{"formula": "clean Ge(001) 2×1", "case": "reaction In (second layer) + Ge (top layer) → In (top layer) + Ge (second layer) (direct exchange between the top two layers; the two bonded atoms swap places directly, with no adatom or vacancy to help), cell cross-section 2.56 nm² parallel to the surface", "xc": "transition-state theory on r2SCAN+rVV10", "remark": "not checked against measurements; the reference surface relaxed to a lower form", "log10[k(300 °C)/s⁻¹]": 5.7, "log10[k(400 °C)/s⁻¹]": 6.8, "log10[k(500 °C)/s⁻¹]": 7.6}
{"formula": "zinc monoxide", "case": "sulfur-for-oxygen substitution next to a sodium-for-zinc substitution, 0 charge state, S = 1/2, near-C3v symmetry", "xc": "DD-PBE0 on HSE06 geometries", "remark": "this charge is never the stable one", "total spin population on the Na atoms [electrons]": 0.03, "total spin population on the O atoms [electrons]": 0.30, "total spin population on the S atoms [electrons]": 0.64, "total spin population on the Zn atoms [electrons]": 0.04}
{"formula": "clean hexagonal La₂O₃(0001)", "case": "ordered monolayer of the thiol C6H6S (R-SH → RS* + H*, R = phenyl, H* on a surface anion)", "xc": "optB88-vdW on rev-vdW-DF2 geometries", "remark": "this kind of calculation missed its lab check; at one density or more, includes a rearrangement of the surface", "grafting density σ with minimum energy per molecule (σ = 2.99, 3.74 or 4.99) [molecules/nm²]": 3.74}
{"formula": "rutile tin(IV) oxide", "sg": "P4₂/mnm", "case": "manganese-for-tin substitution, charge +1, spin 2, approx. C2v", "xc": "PBEsol on HSE06 geometries", "total spin population on the Mn atoms [electrons]": 2.71, "total spin population on the O atoms [electrons]": 1.28, "total spin population on the Sn atoms [electrons]": 0.01}